Computed values

HSE06 hybrid DFT run on Fe3Si2O8 in P21/c finished: max. abs. magnetic moment per Fe atom (within atomic spheres) = 4.03 μ_B, max. abs. magnetic moment per O atom (within atomic spheres) = 0.10 μ_B
HSE06 hybrid DFT run on KCeP4O12 in #4 finished: max. abs. magnetic moment per Ce atom (within atomic spheres) = 0.95 μ_B
HSE06 hybrid DFT run on AcHg2F8 in I422 finished: max. abs. magnetic moment per Hg atom (within atomic spheres) = 0.17 μ_B
HSE06 hybrid DFT run on NaTlMoBr6 in #163 finished: max. abs. magnetic moment per Mo atom (within atomic spheres) = 2.11 μ_B, max. abs. magnetic moment per Tl atom (within atomic spheres) = 0.20 μ_B
HSE06 hybrid DFT run on Ca2Mn(BO3)2 in C2/m finished: max. abs. magnetic moment per Mn atom (within atomic spheres) = 4.24 μ_B
HSE06 hybrid DFT run on MnSiF6·6H2O in #147 finished: max. abs. magnetic moment per Mn atom (within atomic spheres) = 4.32 μ_B
HSE06 hybrid DFT run on Y2NiFeO6 in P21/c finished: max. abs. magnetic moment per Fe atom (within atomic spheres) = 3.78 μ_B, max. abs. magnetic moment per Ni atom (within atomic spheres) = 1.44 μ_B
HSE06 hybrid DFT run on K6InF12 in #148 finished: max. abs. magnetic moment per F atom (within atomic spheres) = 0.48 μ_B
HSE06 hybrid DFT run on KVO(AsO4) in #33 finished: max. abs. magnetic moment per V atom (within atomic spheres) = 0.76 μ_B
HSE06 hybrid DFT run on NaMg2VF8 in #65 finished: max. abs. magnetic moment per V atom (within atomic spheres) = 1.54 μ_B
HSE06 hybrid DFT run on C18H22CuN4O8S2 in #2 finished: max. abs. magnetic moment per Cu atom (within atomic spheres) = 0.68 μ_B
HSE06 hybrid DFT run on Na3Zn2O4 in #58 finished: max. abs. magnetic moment per O atom (within atomic spheres) = 0.33 μ_B
HSE06 hybrid DFT run on Mn2O3F in #63 finished: max. abs. magnetic moment per Mn atom (within atomic spheres) = 3.35 μ_B
HSE06 hybrid DFT run on CaRhP2O7 in #74 finished: max. abs. magnetic moment per Rh atom (within atomic spheres) = 0.28 μ_B
HSE06 hybrid DFT run on RbU3O9 in Cmmm finished: max. abs. magnetic moment per U atom (within atomic spheres) = 0.88 μ_B
HSE06 hybrid DFT run on Cs2Tl3OsO6 in C2/m finished: max. abs. magnetic moment per Os atom (within atomic spheres) = 0.41 μ_B
HSE06 hybrid DFT run on Rb3CaV2O8 in C2/m finished: max. abs. magnetic moment per O atom (within atomic spheres) = 0.41 μ_B
HSE06 hybrid DFT run on CsRu(NH3)6(ClO4)2Cl2 in R-3 finished: max. abs. magnetic moment per Ru atom (within atomic spheres) = 0.72 μ_B
HSE06 hybrid DFT run on RbNaIrCl6 in #149 finished: max. abs. magnetic moment per Ir atom (within atomic spheres) = 0.61 μ_B
HSE06 hybrid DFT run on MnSc6O12 in R-3 finished: max. abs. magnetic moment per Mn atom (within atomic spheres) = 2.68 μ_B, max. abs. magnetic moment per O atom (within atomic spheres) = 0.47 μ_B
HSE06 hybrid DFT run on cubic K2IrBr6 finished: max. abs. magnetic moment per Ir atom (within atomic spheres) = 0.52 μ_B
HSE06 hybrid DFT run on RbNa2NiO2 in #139 finished: max. abs. magnetic moment per Ni atom (within atomic spheres) = 0.90 μ_B
HSE06 hybrid DFT run on MnTi2F9 in #12 finished: max. abs. magnetic moment per Mn atom (within atomic spheres) = 4.25 μ_B, max. abs. magnetic moment per Ti atom (within atomic spheres) = 0.38 μ_B
HSE06 hybrid DFT run on Sr6MnO8 in #225 finished: max. abs. magnetic moment per Mn atom (within atomic spheres) = 2.88 μ_B